Calculated properties

* tetragonal BaNd2ZnO5 (space group I4/mcm): r2SCAN meta-GGA B/G 1.87, longitudinal wave velocity 5.55 km/s, transverse sound velocity 3.10 km/s, mean acoustic wave velocity 3.45 km/s, Debye temp. 419 K, κ_min 1.1 W/(m·K)
* Bi2GeO5 (space group Pnma): r2SCAN meta-GGA electron mass parallel to the b-axis 0.40 m_0, electron effective mass along a 0.84 m_0, m_e*[001] 1.5 m_0
* HgRhF6 (space group R-3): r2SCAN shifted to the HSE06 gap theoretical E_onset − E_g 0.02 eV, photon energy hν at the 10 per micron onset of direct absorption 4.24 eV, direct-transition absorption coefficient α(589 nm) 0.00 per μm, theoretical maximum power conversion efficiency of a 0.5 μm thick solar cell from direct absorption 14.3 %
* triclinic C10H18O4 (space group P-1): r2SCAN+rVV10 energy above the ground-state hull 116 meV per atom, E_coh per atom 4.46 eV/atom, mass per unit volume 1.32 g/cm³
* triclinic Zn2FeTeO6 (space group P1): r2SCAN+U mean Zn Bader volume 9.3 Å³, mean Fe Bader volume 9.5 Å³, mean Te Bader volume 8.6 Å³, mean O Bader volume 12.1 Å³
* Ag2TaV2Se6 (space group C2/m): r2SCAN meta-GGA conduction-band effective mass 3.00 m_0
* Y2AgSe (space group Cmcm): r2SCAN meta-GGA real part ε_1 of the complex permittivity for 633 nm light -5.4, imaginary part of the dielectric function at 633 nm 7.3
* triclinic LaSe2I2 (space group P-1): r2SCAN+rVV10 shifted to the HSE06 gap n at 589 nm along the indicatrix axis 30° from the crystallographic c axis 2.31, index of refraction at 589 nm along a principal axis tilted 6° from b 2.54, refractive index at 589 nm in a direction 22° from the a axis 3.37
* tetragonal NdGdCu2O2S2 (space group P4mm): HSE06 hybrid DFT (remark: 4f levels left out) theoretical E_gap 2.80 eV
* monoclinic Ba2CrNpS6 (space group C2/m): r2SCAN meta-GGA energy separation to the next valence band of the same spin 0.00 eV
* LaPd2In3 (space group P6/mmm): r2SCAN meta-GGA small-sphere absorption in water over the 400–700 nm range 21 μm²/μm³, small-sphere absorption in water over the 700–1350 nm range 7.1 μm²/μm³
* tetragonal Ba2Ga5Ge3 (space group P-4m2): r2SCAN meta-GGA ρλ figure of merit along the worst transport axis 315 ×10⁻¹⁶ Ω m²
* monoclinic Zr4Ti3Co2 (space group C2/m): r2SCAN meta-GGA orbital-resolved DOS at E_F for Zr 4d (eV⁻¹ per Zr atom) 0.90, orbital-resolved DOS at E_F for Ti 3d (eV⁻¹ per Ti atom) 0.84, orbital-resolved DOS at E_F for Co 3d (eV⁻¹ per Co atom) 0.52
* Ca2CrWO6 (space group P-1): r2SCAN+U conduction-band effective mass 0.93 m_0
* HfZrBiAs (space group P-6m2): r2SCAN meta-GGA minimum Hf–As interatomic distance 2.66 angstrom, minimum Zr–As interatomic distance 2.69 angstrom, minimum Hf–Bi interatomic distance 3.01 angstrom, minimum Zr–Bi interatomic distance 3.03 angstrom
* rhombohedral Ba2Pd6AgB (space group R-3m): r2SCAN meta-GGA per-atom electron population of the occupied B(2p) states 2.3, occupied B 2p band centre relative to E_F -4.72 eV
* cubic ScNi4Au (space group F-43m): r2SCAN meta-GGA L* (CIELAB colour) 83, redness (a*) 1, b* (CIELAB color) 10, CIELAB chroma C* 10
* monoclinic ScInCrF6 (space group C2): r2SCAN+U per-atom electron population of the occupied Cr(3d) states 4.3, centroid of the occupied Cr 3d PDOS (E_VBM = 0) -1.49 eV, per-atom electron population of the occupied F(2p) states 5.6, centroid of the occupied F 2p PDOS (E_VBM = 0) -5.76 eV
* tetragonal ordered Ge0.5Si0.5O2 (space group I-4): GW (G0W0@r2SCAN) theoretical E_g (direct) 8.71 eV, renormalisation factor Z at the valence-band maximum 0.81, CBM quasiparticle weight Z 0.87, theoretical E_gap with SO coupling 8.63 eV, theoretical lowest direct bandgap including spin-orbit interaction 8.71 eV
* NbSBr (space group F-43m): r2SCAN shifted to the HSE06 gap long-wavelength refractive index 2.88, high-frequency dielectric constant ε_∞ 8.29, optical constant n at 589 nm 3.15, photon energy hν at the 1 per micron onset of direct absorption 1.38 eV, theoretical E_onset − E_g 0.30 eV, photon energy hν at the 10 per micron onset of direct absorption 1.99 eV
* La6In5Sb (space group Immm): r2SCAN meta-GGA single-crystal elastic constant C44 31.5 GPa, single-crystal elastic constant C55 16.7 GPa, single-crystal elastic constant C66 34.9 GPa
* monoclinic Rb2KInCl4 (space group P2/m): r2SCAN+rVV10 electron mass parallel to the b-axis 0.50 m_0, m_e* (18° from c*) 0.68 m_0, conduction-band effective mass at 18° from the a axis 1.4 m_0
* orthorhombic KBa2BiO5 (space group Immm): r2SCAN meta-GGA minimum Bi–O interatomic distance 2.11 angstrom, minimum Ba–O interatomic distance 2.57 angstrom, minimum K–O interatomic distance 3.21 angstrom
* tetragonal Ca2MgPd4As3 (space group P-4m2): r2SCAN meta-GGA L* (CIELAB colour) 74, redness (a*) -2, b* (CIELAB color) 13, CIELAB chroma C* 13